Computed values

[transition-state theory on rev-vdW-DF2//r²SCAN+rVV10] methylated amorphous SiO2 (a model of SiOCH), with 2.8 Si-CH3 and 1.4 OH per nm², carrying the product of Ru(chd)(CO)3 → Ru(chd)(CO)2* + CO, reaction Ru(chd)(CO)2* + H2 → Ru(chd)(CO)(H2)* + CO, 1.45 nm² cell, gas at 10 Pa (remark: not checked against measurements; an approximate top, which may be no true saddle; an unconfirmed saddle; one patch of a glass that a learned potential made; the slab may have a lower form; with estimated vibrations): log10(r_net / s⁻¹) per site at 150 °C, competing reactions neglected = -14.9, log10(r_net / s⁻¹) per site at 250 °C, competing reactions neglected = -11.5, log10(r_net / s⁻¹) per site at 350 °C, competing reactions neglected = -9.3, log10(r_net / s⁻¹) per site at 450 °C, competing reactions neglected = -7.8
[transition-state theory on optB88-vdW//r²SCAN+rVV10] OH-terminated amorphous Al2O3 (7.2 OH nm⁻²), reaction MoCl5 → MoCl4* + Cl* at a full inhibitor layer of hexanethiol (bound by HexSH + OH* → C6H13S* + H2O; 4.5 per nm²), less one molecule per cell,, supercell area 1.11 nm², p_gas = 10 Pa (remark: not checked against measurements; in the adsorbed product the ligand only bridges to the surface; one patch of a glass that a learned potential made; the product can fall back, so it assumes a further step that takes 1 s; the slab has a lower form; the top may be a constrained point on the way into the layer; with estimated vibrations): log10(r_net / s⁻¹) per site at 250 °C, competing reactions neglected = -9.8, log10(r_net / s⁻¹) per site at 400 °C, competing reactions neglected = -10.7, log10(r_net / s⁻¹) per site at 550 °C, competing reactions neglected = -11.2
[transition-state theory on r²SCAN+rVV10] bare Ru(0001), reaction Hf(NEtMe)4 → C12H31HfN4* + H* (by C-H scission; Hf(NEtMe)4 = tetrakis(ethylmethylamido)hafnium) at a full inhibitor layer of butylphosphonic acid (bound by BuPO3H2 → PC4H10O3* + ½ H2; 5.7 per nm²), less one molecule per cell,, 1.57 nm² cell, gas at 10 Pa (remark: not checked against measurements; from a constrained structure, not a true saddle; the final products' energy is unknown; the reference layer relaxed to a lower form; with estimated vibrations): log10(r_net / s⁻¹) per site at 150 °C, competing reactions neglected = -37.0, log10(r_net / s⁻¹) per site at 250 °C, competing reactions neglected = -31.3, log10(r_net / s⁻¹) per site at 350 °C, competing reactions neglected = -27.3
[transition-state theory on ωB97M-V//r²SCAN+rVV10] β-Si3N4(0001) surface terminated with 6.0 OH nm⁻² and 6.0 NH nm⁻², reaction O-H* + HfCl4 → O-HfCl3* + HCl at a full inhibitor layer of (dimethylamino)trimethylsilane (bound by SiMe3(NMe2) + H* → SiC3H9* + C2H7N; 2.0 per nm²), supercell area 1.50 nm², p_gas = 10 Pa (remark: not checked against measurements; from a constrained structure, not a true saddle; the slab has a lower form; with estimated vibrations): log10(r_net / s⁻¹) per site at 150 °C, competing reactions neglected = -10.2, log10(r_net / s⁻¹) per site at 250 °C, competing reactions neglected = -8.5, log10(r_net / s⁻¹) per site at 350 °C, competing reactions neglected = -7.3
[transition-state theory on optB88-vdW//r²SCAN+rVV10] bare W(110) surface, reaction HfI4 → HfI3* + I* at a full inhibitor layer of butylphosphonic acid (bound by BuPO3H2 → PC4H10O3* + ½ H2; 5.4 per nm²), supercell area 1.48 nm², p_gas = 10 Pa (remark: not checked against measurements; from a constrained structure, not a true saddle; the final products' energy is unknown; with estimated vibrations): log10(r_net / s⁻¹) per site at 150 °C, competing reactions neglected = -96.8, log10(r_net / s⁻¹) per site at 250 °C, competing reactions neglected = -78.7, log10(r_net / s⁻¹) per site at 350 °C, competing reactions neglected = -66.4